Calculated properties

Sn2BaS3 (I4/mmm) by mTASK → absorption edge at α = 10 μm⁻¹ 1.956 eV, optical reflectance for 589 nm light 34.44 %, RI at 589 nm 3.718, extinction coefficient at 589 nm 0.651, RI at 193 nm 1.221, extinction coefficient at 193 nm 1.293
HfCa2S4 (I4/mmm) by DFT (r2SCAN) → absorption edge at α = 10 μm⁻¹ 2.377 eV, optical reflectance for 589 nm light 26.98 %, RI at 589 nm 3.154, extinction coefficient at 589 nm 0.146, RI at 193 nm 1.921, extinction coefficient at 193 nm 1.267
Ag2CaSe2 (I4/mmm), keeping the SrAg2Se2 lattice by hybrid DFT (HSE06) → absorption edge at α = 10 μm⁻¹ 2.279 eV, optical reflectance for 589 nm light 27.55 %, RI at 589 nm 3.165, extinction coefficient at 589 nm 0.359, RI at 193 nm 1.880, extinction coefficient at 193 nm 1.504
HfSr2S4 (I4/mmm) by r²SCANh → absorption edge at α = 10 μm⁻¹ 2.948 eV, optical reflectance for 589 nm light 21.20 %, RI at 589 nm 2.706, extinction coefficient at 589 nm 0.027, RI at 193 nm 2.340, extinction coefficient at 193 nm 1.225
NbLiO3 (P4mm) by DFT (r2SCAN) → absorption edge at α = 10 μm⁻¹ 4.195 eV, optical reflectance for 589 nm light 14.12 %, RI at 589 nm 2.204, extinction coefficient at 589 nm 0.000, RI at 193 nm 1.458, extinction coefficient at 193 nm 1.689; vs expt.: NbLiO3 (R3c): refractive index = 2.29 (at 600 nm)
Ge6SiO8 (F-43m) by MS1 → absorption edge at α = 10 μm⁻¹ 3.659 eV, optical reflectance for 589 nm light 14.33 %, RI at 589 nm 2.218, extinction coefficient at 589 nm 0.000, RI at 193 nm 2.083, extinction coefficient at 193 nm 1.310
LiIO3 (Pmn21) by GW (G0W0@r²SCAN) → absorption edge at α = 10 μm⁻¹ 5.239 eV, optical reflectance for 589 nm light 10.47 %, RI at 589 nm 1.957, extinction coefficient at 589 nm 0.000, RI at 193 nm 2.500, extinction coefficient at 193 nm 0.764; vs expt.: LiIO3 (hexagonal, P63): refractive index = 1.883 (at 633 nm)
B5N3P2 (Imm2) by DFT (r2SCAN) → absorption edge at α = 10 μm⁻¹ 3.966 eV, optical reflectance for 589 nm light 21.99 %, RI at 589 nm 2.766, extinction coefficient at 589 nm 0.006, RI at 193 nm 3.300, extinction coefficient at 193 nm 1.188
CaMg2NAs (P4/mmm) by hybrid DFT (HSE06) → absorption edge at α = 10 μm⁻¹ 2.287 eV, optical reflectance for 589 nm light 28.35 %, RI at 589 nm 3.232, extinction coefficient at 589 nm 0.364, RI at 193 nm 1.601, extinction coefficient at 193 nm 2.186
Cu2BiYO4 (P-6m2), 2/2 superlattice by hybrid DFT (HSE06) → absorption edge at α = 10 μm⁻¹ 3.535 eV, optical reflectance for 589 nm light 13.99 %, RI at 589 nm 2.195, extinction coefficient at 589 nm 0.000, RI at 193 nm 2.018, extinction coefficient at 193 nm 1.092
CsInF2Cl2 (P4/mmm) by RS-DDH → absorption edge at α = 10 μm⁻¹ 7.725 eV, optical reflectance for 589 nm light 4.561 %, RI at 589 nm 1.543, extinction coefficient at 589 nm 0.000, RI at 193 nm 1.697, extinction coefficient at 193 nm 0.000
Mg5CdO6 (P-6m2) by mBJ → absorption edge at α = 10 μm⁻¹ 6.363 eV, optical reflectance for 589 nm light 5.308 %, RI at 589 nm 1.599, extinction coefficient at 589 nm 0.000, RI at 193 nm 1.758, extinction coefficient at 193 nm 0.164